Calculated properties

When a metal with a share of the trapped electrons at interstitial H (charge -1; with two electrons trapped on metals) in a-InGaZnO4 model prepared by cooling at 270 K/ps is calculated with LAK on r2SCAN geometries (remark: such values missed their lab check, which had only other elements; a learned potential made the glass; some sites may ionize in a larger cell; some sites aren't minima in HSE06; some sites include a lasting rearrangement of the glass; most sites are probably less stable than at charge +1), the average magnitude of C_Q = e²qQ/h for ¹¹⁵In over 38 sites where the species is In is 308 MHz, the ¹¹⁵In C_Q magnitude (min. of 38 In sites) is 105 MHz, the max abs(C_Q) for ¹¹⁵In over 38 sites where that atom is In is 545 MHz, the ¹¹⁵In C_Q magnitude std. dev. (1σ, 38 In sites) is 83 MHz and the mean magnitude of the ¹¹⁵In quadrupolar coupling constant C_Q over the 18 sites coordinated by 4 O is 287 MHz.
When a metal with a share of the trapped electrons at an O vacancy (charge 0) in amorphous In-Ga oxide (In:Ga = 1:2) is calculated with DFT (r2SCAN) (remark: such values missed their lab check, which had only other elements; a learned potential made the glass; some sites may ionize in a larger cell; some sites include a lasting rearrangement of the glass), the average magnitude of C_Q = e²qQ/h for ¹¹⁵In over 25 sites where the species is In is 298 MHz, the ¹¹⁵In C_Q magnitude (min. of 25 In sites) is 96 MHz, the max abs(C_Q) for ¹¹⁵In over 25 sites where that atom is In is 492 MHz, the ¹¹⁵In C_Q magnitude std. dev. (1σ, 25 In sites) is 100 MHz, the mean magnitude of the ¹¹⁵In quadrupolar coupling constant C_Q over the 5 sites coordinated by 3 O is 365 MHz and the mean magnitude of the ¹¹⁵In quadrupolar coupling constant C_Q over the 14 sites coordinated by 4 O is 270 MHz.
We ran HSE06 on r2SCAN geometries on a metal with a share of the trapped electrons at interstitial H (charge -1; with two electrons trapped on metals) in non-crystalline In–Ga–Zn oxide with [In]:[Ga]:[Zn] = 5:1:3 (remark: such values missed their lab check, which had only other elements; a learned potential made the glass; most sites may ionize in a larger cell; some sites aren't minima in HSE06; most sites include a lasting rearrangement of the glass; most sites are probably less stable than at charge +1) and found that its mean magnitude of the ¹¹⁵In quadrupolar coupling constant C_Q over the 7 sites coordinated by 5 O is 218 MHz.